We ran LDA on Mn_Cd in CCdN2 in R-3m, rhombohedral (25% Mn) and found that its total spin magnetic moment of the cell is 5 μ_B and its maximum local spin moment is 4.204 μ_B.
When vanadium substituting for Ta in Na3S4Ta in I-42m, tetragonal (1 in 5) is calculated with r²SCAN, the substitution energy E_sub is 1.05 eV.
We ran GGA-PBEsol on BaSr2Mg3O6 in C2 and found that its atomic volume is 15.7 Å³ per atom.
We ran GGA-PBEsol on the Hf2MoSi2Ta(010) surface in Pmc21, orthorhombic (16.5 Å film) and found that its work function Φ is 4.20 eV.
We ran LDA on the (101) surface of Rb2PoCl6 in I4/m (17.9 Å film) and found that its ionization energy is 6.93 eV.
We ran r²SCAN+SOC on the (111) surface of CrIr3 in Pm-3m (6.5 Å film) (remark: doubtful) and found that its net magnetic moment μ is 0.47 μ_B/atom.
When GePtSiZr2 in C2/m, monoclinic is calculated with GGA-PBEsol, the aggregate shear-wave velocity VS is 2.893 km s⁻¹ and the elastic Debye temperature θD is 373.2 K.
We ran r²SCAN on Ca_Sr in Ga2MgPtSr in C2, monoclinic (1 in 5) and found that its D(E) averaged from about 0.4 eV below to about 0.4 eV above EF is 0.468 states/eV per atom.
When LaCoC2 in Amm2 is calculated with SevenNet-l3i5 (machine-learned potential), the atomic volume is 13.7 Å³ per atom.
We ran HSEsol on the GeNiZr(10-10) surface in P63mc, hexagonal (3.5 Å film) and found that its calculated band gap is 0.00 eV.
We ran r²SCAN on neutral V_P (next to 2 Al and 2 In) in AlInP2 in Aem2, orthorhombic (32-atom cell, from the pure elements) and found that its defect formation enthalpy ΔHf is 3.61 eV.
We ran r²SCAN on Mg5Pt20Sn2Zn13 in C2/m, monoclinic (middle pair) and found that its D(E) averaged from about 0.4 eV below to about 0.4 eV above EF is 0.213 states/eV per atom.
When neutral V_Ga (next to 3 P and 1 Sb) in Ga4InP4Sb in Imm2, orthorhombic (30-atom cell) is calculated with HSE, the calculated maximum bandgap in the neighbourhood of the Fermi energy is 0.584 eV and the calculated energy separation between the highest filled and lowest empty states is 0.000 eV.
We ran SevenNet-0 (machine-learned potential) on the BeF3Rb(001) surface in P212121, orthorhombic (18.8 Å film) and found that its surface energy σ is 0.16 J m-2.
We ran r²SCAN on Ti2Nb6GaB7 in Cm (far pair) and found that its D(E) averaged from about 0.4 eV below to about 0.4 eV above EF is 0.288 states/eV per atom and its pair interaction energy E_int (negative values indicate attraction) is 0.032 eV.
When the (10-11) surface of Ti7Ni6 in R-3m (8.2 Å film) is calculated with HISS, the calculated band gap is 0.00 eV.